{"compound": "tetragonal Ag₄VO₄", "space_group": "I-4, No. 82", "method": "hybrid DFT (HSE06)", "electronic band gap at the HSE06 level [eV]": 0.00}